Computed values

Calculations on tetragonal Sc₃Ga₂Ge₃ [I4cm, no. 108] with r2SCAN yield an absorption of a small sphere in water (400 to 700 nm) of 12 μm²/μm³ and an absorption of a small sphere in water (700 to 1350 nm) of 4.0 μm²/μm³.
With r2SCAN, we obtain for Nb8PdGe2Sb4 [I-42m] (remark: metallic, and in good metals electrons carry most of the heat) a bulk over shear modulus of 2.09, a longitudinal sound speed of 5.45 km/s, a transverse sound speed of 2.94 km/s, a mean sound speed of 3.29 km/s, a Debye temperature of 369 K and a minimum lattice thermal conductivity of 0.90 W/(m K).
With r2SCAN, we obtain for orthorhombic Sr₂NiAgSn₄ [Amm2, no. 38] an electrons per atom (filled shells, Sn 5p) of 3.2 and a band centre from the Fermi level (filled shells, Sn 5p) of -2.55 eV.
With r2SCAN, we obtain for monoclinic FeRhSb₆ [C2/m, no. 12] a formation energy of -0.20 eV/atom.